cubic Au (space group Fm-3m), Rh at a substitutional site (RhAu), site fraction 1/27
functional: HSE06
remark: doubtful
substitution energy: 0.34 eV

face-centered cubic Rh, Zn at a substitutional site (ZnRh), site fraction 1/27
functional: r2SCAN
lattice parameter a: 3.804 Å
⟨d⟩ from the doped site to its 12 NNs: 2.687 Å
relative change in volume per atom: -0.022 %

rhombohedral BeRb4P2 (space group R-3m), (11-20) slab, 8.6 Å thin film
functional: r2SCAN
calculated min. direct gap: 0.565 eV

tetragonal ZnLa2Ca (space group P4/mmm), neutral vacancy on the La sublattice (VLa), simulation box of 32 atoms
functional: r2SCAN+SOC
density of states within about 0.4 eV of the Fermi energy: 1.098 states/eV per atom

W3MoS4Te4 (space group Cm)
functional: rVV10
conduction-band effective mass: 0.96 m₀

tetragonal HgNaCsTe2 (space group I-4m2)
functional: r2SCAN
calculated energy gap: 0.79 eV

orthorhombic Al3Ag (space group Pmmn), (100) slab, 5.8 Å thin film
functional: MACE-MPA-0 (machine-learned potential)
γ_surf: 0.81 J/m^2

monoclinic ordered Cu2Zn0.5Cd0.5GeTe4 (space group C2)
functional: SCAN0
calculated energy gap: 1.12 eV

hexagonal Cu2CaGe (space group P63/mmc)
functional: r2SCAN+SOC
remark: doubtful: it includes the strain energy of another functional's geometry
formation energy: -0.30 eV atom⁻¹

tetragonal Ni3Fe3Mn2 (space group P4mm)
functional: r2SCAN
average volume per atom: 12.0 Å³ per atom

orthorhombic IrGe (space group Pnma), (110) slab, 6.0 Å thin film
functional: HSE06
density of states within about 0.2 eV of the Fermi energy: 0.337 states/eV per atom

tetragonal PrSF (space group P4/nmm)
functional: PBEsol+SOC
net magnetization: 0.65 μB/atom

spinel VMg2O4, substitutional Pt on the vanadium site (Pt_V), site fraction 1/4
functional: PBEsol
density of states within about 0.4 eV of the Fermi energy: 0.365 states/eV per atom
degree of spin polarisation around E_F: 37.61 %
total spin magnetic moment of the cell: 3.715 Bohr magnetons
maximum site-projected spin moment: 1.143 Bohr magnetons

cubic Co3Cr (space group Pm-3m)
functional: r2SCAN
remark: doubtful: the cells may be in different spin or electronic states, so their differences needn't come from the stated change
net magnetization: 1.16 μB/atom

rhombohedral Nb3TaCa3N8 (space group R-3m)
functional: HSE06
density of states within about 0.4 eV of the Fermi energy: 0.201 states/eV per atom

1T-PtSe2 (space group P-3m1)
functional: LDA
density of states within about 0.4 eV of the Fermi energy: 0.272 states/eV per atom